ωB97M-V//r²SCAN+rVV10 run on Si(001)-(2×1):Cl, reaction SiH4(g) + Cl* → SiH3* + HCl(g) (exchange with a surface group; the two bonds swap partners) at a surface Si atom, 2.36 nm² cell (remark: not checked against measurements; other bonds change too) finished: reaction energy after desorption of the gaseous product, relative to the separated reactants = 0.60 eV, energy of the adsorbed products relative to the separated reactants, before desorption = 0.67 eV
HSE06-D3(BJ)//r²SCAN+rVV10 run on otherwise bare Si0.75Ge0.25(001)-2×1 surface, biaxially strained by −1.0% to match the in-plane lattice of Si, reaction Cl* + H* → HCl(g) (recombinative desorption) at neighbouring atoms of two dimers in one row (Si-Cl and Ge-H), 2.36 nm² cell (remark: not checked against measurements; one random arrangement of the alloy) finished: reaction energy to the separated products = 2.10 eV
r²SCAN+rVV10 run on adsorbed Ag3 cluster on otherwise adsorbate-free wurtzite ZnO(10-10), lowest form found, unreacted with the surface (remark: this method missed its lab check) finished: energy released per atom when isolated adatoms aggregate into the cluster (positive if exothermic) = 0.73 eV, dissociation energy for loss of one atom as an isolated adatom = 0.63 eV, ΔE per atom relative to bulk metal = 1.09 eV, per-atom atomization energy of the supported cluster, to free atoms and the bare surface = 2.09 eV
r²SCAN + one-dimensional multiphonon theory with HSE06 coupling run on 4H-silicon carbide, vacancy on the C sublattice paired with a vacancy on the Si sublattice (V_C–V_Si), on the hexagonal site of Si and the quasi-cubic site of C, net spin 1 μB at charge +1 and 2 μB at charge 0 (remark: the spin is unsure; may be a broken-symmetry spin state; other routes probably dominate; such values missed their lab check badly, and real capture can be far faster) finished: direct multiphonon hole capture cross-section at 300 K, charge state 0 = 1.9e-16 cm²
r2SCAN meta-GGA run on oxygen vacancy near the a-HfO2/a-InGaZnO4 interface, 5.7 Å into the amorphous HfO2 from interface 1, total charge +2, reaction: H in the O vacancy + H on a nearby anion → the vacancy + H2 (remark: one path at one site in one model; the products have a lower arrangement; not checked against measurements) finished: activation energy for the reverse reaction, E_a,r = 0.31 eV
PBEsol ΔSCF on r²SCAN+rVV10 geometries run on Ir(111) surface with a 1/4 ML (2×2) oxygen overlayer in fcc hollow sites, C atom (bonded to 3 H and N; one of 8 alike) of intact adsorbed Zr(NMe2)4, coverage 0.98 per nm² (remark: its lab check passed, but had no case like this) finished: carbon 1s electron binding energy below the Fermi level after calibration against a single experimental peak = 284.41 eV
ωB97X-D3(BJ) run on gaseous BaH⁺, singlet, cation of: barium monohydride finished: q_Hirshfeld(Ba) = 1.31 e, q_Hirshfeld(H) = -0.32 e
ωB97M-V/SMD//B3LYP-D4 run on the second intermediate in the aqueous cleavage of the Si-Si bond of SiF3-Si(SiH3)3 (a cluster model of silicon) by OH⁻, 3 further explicit waters, etchant at 1 mol/L, associative path; at this point: with the bond broken and a new group on the center finished: intrinsic atomic orbital partial charge on the central silicon atom = 2.12 e, IAO charge q(Si) of the leaving atom = -0.53 e, Si-O Wiberg bond order (new bond) = 0.88
r2SCAN meta-GGA run on germanium in Fd-3m, in biaxial tension in (100), equal strains in the plane, free along its normal finished: M_biaxial (small-strain limit) = 138 GPa
r2SCAN meta-GGA run on underdense amorphous InGaZnO4 of density 5.24 g/cm³, H atom (neighbours In at 1.92 Å (which has 5 O), In at 2.17 Å (5 O); nearest O at 2.53 and 2.60 Å) at an O vacancy holding two H (charge 0; as two H on metals; the missing O was bonded to 2 In and 2 Zn; nearest metals Zn at 2.1 Å, In at 2.2 Å, Zn at 2.6 Å, In at 3.2 Å and Ga at 3.4 Å) (remark: such values missed their lab check, which had only other elements; a learned potential made the glass; includes a lasting rearrangement of the glass) finished: ²H quadrupole coupling C_Q (eQV_zz/h) = 0.032 MHz, η_Q = 0.59
HSE06 on r²SCAN geometries run on heavily sulfur-doped InP (F-43m, 1.2×10²¹ dopant atoms/cm³ on 6.25% of the phosphorus sites), periodic array of neutral dopants, at the undoped r2SCAN+rVV10 lattice, no spin-orbit coupling (remark: not checked against measurements) finished: energy shift of the top of the valence band on doping, with the cores of the host atoms lined up = -0.115 eV, retained spectral weight at the valence band maximum (VBM) = 96 %, VBM weight on S = 2.4 %, change in CBM energy due to doping, with the host atom cores as reference = -0.218 eV, CBM spectral weight = 96 %, sulfur character of the conduction band edge = 3.5 %
transition-state theory on r²SCAN+rVV10 run on hydroxylated α-Al2O3(0001) surface (15.3 bridging OH nm⁻²), reaction O-H* + O-AlEt2* → (O)2AlEt* + C2H6 (later ligand exchange; following O-H* + AlEt3 → O-AlEt2* + C2H6; the grafted Al is bonded to one O and one OH of the surface), 1.37 nm² cell (remark: this method missed its lab check on barriers) finished: base-10 logarithm of the barrier-crossing rate constant in s⁻¹ at 100 °C = 4.8, base-10 logarithm of the barrier-crossing rate constant in s⁻¹ at 200 °C = 6.6, base-10 logarithm of the barrier-crossing rate constant in s⁻¹ at 300 °C = 7.8, base-10 logarithm of the barrier-crossing rate constant in s⁻¹ at 400 °C = 8.6
scalar-relativistic LDA run on pair of neutral Be and Na atoms in vacuum, lowest electronic state found, relative to the separate atoms (remark: not checked against measurements) finished: pair interaction energy at an interatomic distance of 1.2 Å = 8.153 eV, pair interaction energy at an interatomic distance of 1.3 Å = 6.315 eV, pair interaction energy at an interatomic distance of 1.4 Å = 4.935 eV, pair interaction energy at an interatomic distance of 1.5 Å = 3.844 eV, pair interaction energy at an interatomic distance of 1.6 Å = 2.961 eV, pair interaction energy at an interatomic distance of 1.8 Å = 1.680 eV
rev-vdW-DF2 on r²SCAN+rVV10 geometries run on porous organosilica glass (SiCOH) with Me/Si = 2/3 (simulation cell: Si27C18O45H54), one He atom, at one cell's bottleneck, centred 2.95 Å from the nearest atom of the undisturbed glass, closest contact He to H 2.98 Å (remark: not checked against measurements; the glass is a bond-switching model; the top is approximate, as no saddle converged) finished: overall permeation barrier along the optimal minimum-energy path (MEP) through the glass, referenced to the isolated gas species = -0.02 eV, activation energy for diffusion, from the most stable site to the top of the easiest path through the glass = 0.02 eV
B2GP-PLYP-D3(BJ)//ωB97X-D3(BJ) run on the gas-phase dissociative ionization e⁻ + GaMe2(O2CH) → GaMe(O2CH) + CH3⁺ + 2 e⁻ (remark: not checked against measurements) finished: minimum energy thermochemically required for the reaction at 0 K = 13.07 eV
detailed balance with unit sticking on rev-vdW-DF2 run on cyclo[CH(SiCl3)CHCHCHCH]* on Si-terminated NiSi2(111) (remark: this method missed its lab check on binding energies) finished: log10 k_des(200 °C) in s⁻¹ = 3.9, log10 k_des(300 °C) in s⁻¹ = 6.6, log10 k_des(400 °C) in s⁻¹ = 8.4
LAK on r²SCAN geometries run on SiGe (F-43m) with Bi on 1.56% of the Ge sites (3.7×10²⁰ cm⁻³), ordered alloy, periodic array of neutral dopants, at the undoped r2SCAN lattice, no spin-orbit coupling (remark: not checked against measurements) finished: energy of the L-point electron valley measured from the conduction-band edge, without doping = 0.451 eV, shift of the L-point conduction band valley relative to E_C after doping = 0.000 eV
ωB97M-V/SMD//B3LYP-D4 run on aqueous Si etch reaction in which HF aided by acetic acid cleaves the Si-Si bond of the model cluster SiH(SiH3)2-SiH3, 3 further explicit waters, etchant at 1 mol/L, its parts already together, associative path (remark: this method missed its lab check) finished: G(reactant complex) − G(separated reactants) at 25 °C = 35.8 kJ/mol, relative Gibbs free energy of TS1 (Si-F bond forming and 3 H transfers, 25 °C, separated reactants set to zero) = 98.4 kJ/mol, ΔG of the adduct intermediate with respect to the separate reactants at 25 °C = 85.5 kJ/mol, free energy of the second transition state (Si–Si bond breaking with hydrogen transfer) with respect to the isolated reactants at 25 °C = 124.5 kJ/mol, ΔG_PC relative to isolated reactants (T = 25 °C) = -44.5 kJ/mol
DFT (PBEsol) run on anatase TiO2 supercell of 8 formula units with 4 Ti replaced by Sc and 2 O vacancies, lowest arrangement found, stress-free, space group C2/m, the ideal anatase cell's axes a ≤ b, single domain at 0 K and fixed strain (remark: the same calculation in r2SCAN+rVV10 missed its lab check; the anatase cell is partly reconstructed) finished: Tr(ε_static)/3 = 16.1, static κ along the a axis = 13.7, static permittivity in the b direction = 16.8, static dielectric tensor component ε_cc = 18.0
r2SCAN meta-GGA run on Ga2O3 (amorphous), O atom (bonded to 4 Ga; 3.38 Å from the defect) at interstitial H (charge -1; as a hydroxyl; nearest metals Ga at 2.4 Å, Ga at 2.4 Å, Ga at 2.5 Å, Ga at 2.8 Å and Ga at 3.2 Å) (remark: such values missed their lab check; a learned potential made the glass; metals trap two of the electrons, and in HSE06 such forms are almost never as stable as charge +1; includes a lasting rearrangement of the glass) finished: ¹⁷O quadrupole coupling C_Q (eQV_zz/h) = -2.97 MHz, η_Q = 0.64
PBE0-D3(BJ) run on gas-phase reaction Sr(NEt2)2 → SrH(NEt2) + EtN=CHMe (remark: not checked against measurements; the saddle lies below the separated products) finished: single-step enthalpy barrier at 298 K = 94.0 kJ/mol, S_TS − S_reactants at 298 K and 1 bar, single step = -10 J/(mol K)
HSE06 hybrid DFT run on an adatom of Mo on the S face on free-standing monolayer MoSSe (Janus 2H) (remark: the same atoms are lower as another defect; such sites, shapes and spins missed their lab check) finished: overall spin moment when the charge is +1 = 5 μ_B, overall spin moment when the charge is 0 = 4 μ_B
r²SCAN+rVV10 run on tetragonal-phase ZrO2 with space group P42/nmc, clamped to the polar phase's (011) plane at +2% biaxial strain, in its own lowest orientation finished: mean Bader net atomic charge on zirconium = 2.69 e, mean Bader net atomic charge on oxygen = -1.34 e
DFT (PBEsol) run on P42/nmc tetragonal Hf0.5Zr0.5O2, Mg on 3.12% of cation sites, compensating O vacancies on 1.56% of O sites, clamped to the polar phase's (001) plane at -3% biaxial strain, in its own lowest orientation, one quasi-random Zr16Hf15MgO63 cell (remark: not checked against measurements) finished: ⟨ε_∞⟩ = 5.31